Calculated properties

Q: What does r²SCAN give for a Zn atom (bonded to 4 O; 2.97 Å from the defect) at an O vacancy (charge 0; the missing O was bonded to 2 In and 1 Ga; nearest metals In at 1.5 Å, Ga at 1.9 Å, Zn at 3.0 Å, In at 3.1 Å and Ga at 3.4 Å) in amorphous InGaZnO4 of low density (4.75 g/cm³) (remark: such values missed their lab check; a learned potential made the glass; includes a lasting rearrangement of the glass)?
A: The quadrupole coupling C_Q of ⁶⁷Zn is 21.1 MHz and the field-gradient asymmetry η is 0.80.